{"compound": "TiRu3Al2 (110)", "space_group": "P4/mmm", "system": "8.5 Å film", "method": "PBEsol", "D(E) averaged from about 0.2 eV below to about 0.2 eV above EF [states/eV per atom]": 0.804}
{"compound": "Ta4Ir (100)", "space_group": "I4/m", "system": "10.7 Å film", "method": "optB86b-vdW", "D(E) averaged from about 0.2 eV below to about 0.2 eV above EF [states/eV per atom]": 0.947}
{"compound": "MgRh3In2 (10-10)", "space_group": "P-3m1", "system": "3.9 Å film", "method": "HSE06", "D(E) averaged from about 0.2 eV below to about 0.2 eV above EF [states/eV per atom]": 0.541}
{"compound": "CaRuO3 (001)", "space_group": "Pnma", "system": "10.6 Å film", "method": "PBEsol", "D(E) averaged from about 0.2 eV below to about 0.2 eV above EF [states/eV per atom]": 0.502, "spin polarization near EF [%]": -3.93}
{"compound": "PtPdSe4", "space_group": "C2/m", "system": "2D form, 2 layers", "method": "r2SCAN+D3(BJ)", "D(E) averaged from about 0.2 eV below to about 0.2 eV above EF [states/eV per atom]": 0.198}
{"compound": "Ni2CuIn (100)", "space_group": "I4/mmm", "system": "7.7 Å film", "method": "MS1", "D(E) averaged from about 0.2 eV below to about 0.2 eV above EF [states/eV per atom]": 0.635}
{"compound": "Hf5TaC6 (010)", "space_group": "C2/m", "system": "4.9 Å film", "method": "HSE06", "D(E) averaged from about 0.2 eV below to about 0.2 eV above EF [states/eV per atom]": 0.327}
{"compound": "Au3Ag7 (100)", "space_group": "C2/m", "system": "14.4 Å film", "method": "LDA", "D(E) averaged from about 0.2 eV below to about 0.2 eV above EF [states/eV per atom]": 0.302}
{"compound": "Zr8Au (100)", "space_group": "I4/mmm", "system": "14.3 Å film", "method": "HISS", "D(E) averaged from about 0.2 eV below to about 0.2 eV above EF [states/eV per atom]": 0.789}
{"compound": "ZrVSe4", "space_group": "P2/m", "system": "2D form, 2 layers", "method": "HISS", "D(E) averaged from about 0.2 eV below to about 0.2 eV above EF [states/eV per atom]": 0.275, "spin polarization near EF [%]": 48.46, "maximum local spin moment [Bohr magnetons]": 1.870}
{"compound": "AuAl8 (110)", "space_group": "I4/mmm", "system": "12.0 Å film", "method": "r²SCAN", "remark": "doubtful", "D(E) averaged from about 0.2 eV below to about 0.2 eV above EF [states/eV per atom]": 0.361}
{"compound": "Pd2NiGe4", "space_group": "R-3m", "method": "PBEsol", "D(E) averaged from about 0.2 eV below to about 0.2 eV above EF [states/eV per atom]": 0.390, "G_VRH [GPa]": 36.86, "modulus of elasticity (Hill average) [GPa]": 101.0, "C11 [GPa]": 163.4, "C12 [GPa]": 115.1, "C13 [GPa]": 95.26}